compound & space group & theory & incompressibility [GPa] & experimental value \\
\hline
diamond cubic Sn & - & r2SCAN & 43 & bulk modulus 42.5 GPa (semiconducting form) \\
NaCl-type HfC & - & vdW-DF-cx & 253 & bulk modulus 241 GPa (298 K) \\
Ta$_{4}$AlC$_{3}$ MAX phase & - & PBEsol & 251 & bulk modulus 260 GPa \\
hexagonal close-packed Lu & - & HSE06 & 48 & bulk modulus 47.6 GPa (hcp) \\
zinc-blende CdS & F-43m, no. 216 & PET-OMAD, Reuss's bound at 300 K, on a structure that the potential relaxed and DFT didn't & 59 & CdS (wurtzite, P63mc): bulk modulus 62 GPa (298 K) \\
smithsonite (ZnCO3) & R-3c & MS2, Reuss's bound, as under hydrostatic pressure & 128 & bulk modulus 124 GPa \\
cubic perovskite TlMnCl3 & Pm-3m & AM05 & 36 & - \\
HgIn2Te4 & I-42m & vdW-DF3-opt2 & 28 & bulk modulus 29.9 GPa (defect stannite, single crystal, ultrasonic pulse superposition) \\